crystal  space group  method  result
ZrRh<sub>4</sub>Zn<sub>2</sub>Ga  P4/mmm, tetragonal  r²SCAN  ħω_p 3.79 eV; rms Fermi velocity ⟨v_F²⟩^(1/2) 5.83 ×10⁵ m/s; ρλ 22.4 ×10⁻¹⁶ Ω m²; ω<sub>p</sub>,min 3.77 eV; maximum plasma frequency 3.84 eV; ρλ product along the best axis 21.8 ×10⁻¹⁶ Ω m²
TaNbCTe<sub>2</sub>  P3m1, trigonal  r2SCAN+rVV10  C<sub>11</sub> 219 GPa; C<sub>12</sub> 42.9 GPa; C<sub>13</sub> 17.9 GPa; C<sub>33</sub> 66.8 GPa; C<sub>44</sub> 24.4 GPa; C<sub>14</sub> 0.6 GPa
Mg<sub>3</sub>HgO<sub>4</sub>  Pmn2<sub>1</sub>, orthorhombic  r2SCAN shifted to the HSE06 gap  a-axis refractive index at 589 nm 1.99; index of refraction along b at a wavelength of 589 nm 1.96; refractive index n<sub>c</sub> at 589 nm 2.02
Cs2MnTe2  Ibam  r2SCAN+rVV10  magnitude of the Mn spin magnetic moment with spin-orbit coupling 4.32 μ_B
FeRuIrGa  F-43m, cubic  r2SCAN+SOC  m<sub>orb</sub>(Fe) for M ∥ a 0.071 μ_B; m<sub>orb</sub>(Ru) for M ∥ a 0.016 μ_B; m<sub>orb</sub>(Ir) for M ∥ a 0.013 μ_B
Pd<sub>3</sub>Pt<sub>2</sub>Zn  Cmmm, orthorhombic  r²SCAN  imaginary part of the dielectric constant due to interband transitions at 0.5 eV 120; imaginary part of the dielectric constant due to interband transitions at 0.75 eV 83; imaginary part of the dielectric constant due to interband transitions at 1 eV 53; imaginary part of the dielectric constant due to interband transitions at 1.25 eV 40; imaginary part of the dielectric constant due to interband transitions at 1.5 eV 31; imaginary part of the dielectric constant due to interband transitions at 2 eV 18
Hf<sub>2</sub>AlN MAX phase  P6<sub>3</sub>/mmc, hexagonal  r²SCAN  elastic shear modulus 120 GPa; elastic modulus 290 GPa; Poisson's ratio 0.21; crystal density 10.6 g/cm3; incompressibility K 166 GPa; A^U 0.08
Sn<sub>2</sub>SiSe<sub>4</sub>  P2<sub>1</sub>/c, monoclinic  r2SCAN+rVV10 shifted to the HSE06 gap  long-wavelength index of refraction 2.97; high-frequency dielectric constant 8.80; refractive index at 589 nm 3.49; double refraction at long wavelengths 0.218; Δn(589 nm) 0.356; direct optical absorption onset E<sub>onset</sub> at 1 μm⁻¹ 2.14 eV
Ca<sub>2</sub>ZnGa  Fm-3m, cubic  r²SCAN  E<sub>form</sub> -0.38 eV atom⁻¹
Ba<sub>4</sub>PdZn<sub>3</sub>  Pmm2, orthorhombic  r²SCAN  imaginary part of the dielectric constant due to interband transitions at 0.5 eV 65; imaginary part of the dielectric constant due to interband transitions at 0.75 eV 40; imaginary part of the dielectric constant due to interband transitions at 1 eV 29; imaginary part of the dielectric constant due to interband transitions at 1.25 eV 23; imaginary part of the dielectric constant due to interband transitions at 1.5 eV 17; imaginary part of the dielectric constant due to interband transitions at 2 eV 9.3
Li<sub>6</sub>WN<sub>4</sub>  P4<sub>2</sub>/nmc, tetragonal  r²SCAN  m*<sub>DOS</sub> (electrons) 2.8 m0; N<sub>c</sub> at 300 K 1.2e+20 cm⁻³; ΔE to next CB 0.04 eV; hole effective mass 1.7 m0; hole DOS mass m<sub>dh</sub> 2.4 m0; N<sub>v</sub> at 300 K 9.4e+19 cm⁻³
SrCo<sub>4</sub>Si<sub>6</sub>  I-42m, tetragonal  r²SCAN  average Bader volume of Sr 14.9 Å3; average Bader volume of Co 12.9 Å3; average Bader volume of Si 14.6 Å3